Calculations on an O atom (bonded to 1 In, 1 Ga and 1 Zn; to 2 In, 1 Ga and 1 Zn without the defect; 3.16 Å from the defect) at interstitial H (charge -1; as a hydroxyl; nearest metals Ga at 2.5 Å, Zn at 2.7 Å, In at 2.8 Å, In at 3.1 Å and In at 3.1 Å) in low-density amorphous structure of InGaZnO4 at 4.75 grams per cubic centimetre with r2SCAN meta-GGA (remark: such values missed their lab check; a learned potential made the glass; metals trap two of the electrons, and in HSE06 such forms are almost never as stable as charge +1; includes a lasting rearrangement of the glass; the sign means little, as η is near 1) yield a C_Q(¹⁷O) of -3.18 MHz and a quadrupolar asymmetry parameter ηQ of 0.96.